According to DFT (LDA), defect chalcopyrite HgGa2Se4 (I-4, no. 82) (+0.75% uniaxial strain parallel to [001]) has a conduction-band effective mass of 0.09 m₀.

According to DFT-PBEsol, RbMnSb (P4/nmm, no. 129) (ε_biax = -1.5% in the (001) plane) (remark: doubtful) has a conduction-band effective mass of 1.53 m₀.

According to DFT-r2SCAN, AlZr2NbO8 (I-4) (-2% uniaxial strain along [001]) has a conduction-band effective mass of 1.39 m₀.

According to DFT-PBE, half-Heusler ScPtSb (F-43m) (remark: doubtful) has a conduction-band effective mass of 0.15 m₀.

At the DFT-r2SCAN level, PNb2VO10 (Pm, no. 6) (remark: doubtful) shows a conduction-band effective mass of 4.43 m₀.

According to DFT (LDA), ordered MoS0.25SeTe0.75 (Pm, no. 6) has a conduction-band effective mass of 0.68 m₀.

According to DFT-PBE, O3-NaCoO2 (at a pressure of 20 GPa) (remark: doubtful) has a conduction-band effective mass of 1.15 m₀.

According to rev-vdW-DF2, Sn3Ge4Se4Te3 (R3m, no. 160) (remark: doubtful: the gap is so narrow that the bands may be inverted) has a conduction-band effective mass of 0.13 m₀.